DFT-PBEsol predicts that AgPb3 (Fm-3m) has a near-Fermi-level density of states (DOS, window half-width ≈ 0.4 eV) of 0.569 states/eV per atom and an ω_max(Γ) of the simulation cell of 74.88 cm^-1.
DFT (LDA) gives a neutral vacant tellurium site in IrTe2 (P-3m1) (calculated in a cell of 27 atoms) a near-Fermi-level density of states (DOS, window half-width ≈ 0.4 eV) of 0.541 states/eV per atom.
DFT-r2SCAN gives a neutral tungsten-on-sulfur antisite defect (site 5 of 6) in TaWMoS6 (Cm) (calculated in a cell of 27 atoms) a near-Fermi-level density of states (DOS, window half-width ≈ 0.4 eV) of 0.173 states/eV per atom.
DFT-r2SCAN predicts that a neutral Pd vacancy in PtPdSi (I-4m2) (24-atom cell) has a near-Fermi-level density of states (DOS, window half-width ≈ 0.4 eV) of 0.374 states/eV per atom.